r2SCAN meta-GGA predicts that Zr-doped GaAs (F-43m, 6.25% of Ga sites substituted, 1.4×10²¹ cm⁻³) (without spin-orbit coupling, periodic arrangement of neutral dopant atoms, undoped bulk r2SCAN cell dimensions) (remark: not checked against measurements) has a centre energy of the second-lowest minority-spin Zr d band in the conduction band relative to Ev of 4.07 eV, a lower band edge of the second-lowest Zr d minority-spin level in the CB above the VB edge of 3.42 eV, an upper edge of the second-lowest spin-minority Zr d level lying in the CB, above E_VBM of 4.48 eV, a fractional occupancy of the second-lowest Zr d-derived level in the conduction band, minority spin of 0.0 % and a Zr character of the second-lowest minority-spin Zr-d level in the CB of 30 %.